Calculated properties

Calculations on tetragonal Ni$_2$IrPd (space group P4/mmm, No. 123) with r2SCAN yield a CIE L* of 90, a CIELAB a* of 0.00, a color parameter b* of 3 and a C* value in CIELAB color space of 3.
With r2SCAN+rVV10, we obtain for KNaSnBr6 (space group P-31c) a Bader volume averaged over K sites of 22.1 Å^3, a Bader volume averaged over Na sites of 9.5 Å^3, a Bader volume averaged over Sn sites of 14.6 Å^3 and a Bader volume averaged over Br sites of 41.9 Å^3.